DFT results

1. CGaRe$_{2}$ (space group C2/m): PET-OMAD-S (machine-learned potential) (remark: without LO-TO splitting) highest zone-center phonon frequency 672 cm-1
2. O$_{2}$Sc$_{2}$Se (space group Immm): MACE-MPA-0 (machine-learned potential) (remark: without LO-TO splitting) highest zone-center phonon frequency 474 cm-1